Calculated properties

According to a calculation of effective masses (r2SCAN on HSE06's structure, without spin-orbit coupling), orthorhombic ordered LiGa0.8Al2.2O2N2 (space group No. 26) has an effective hole mass mh* along the direction of smallest mass of 0.46 mₑ and a separation ΔE between the top valence band and the next lower band at the hole band edge of 0.15 eV.
At the r2SCAN+rVV10 level, an Ag interstitial in tetragonal K2HgSnS4 (space group No. 121) shows a relaxation volume of one Ag interstitial of 33.6 Å^3.
At the r²SCAN level, orthorhombic Ta2WSi2N6 (space group No. 63) shows a magnetic moment per atom of 0.00 μB per atom.
According to r²SCAN, a (211) slab of tetragonal Ca4MgSn3 (space group No. 140) (differently terminated) has a WF of 3.16 eV.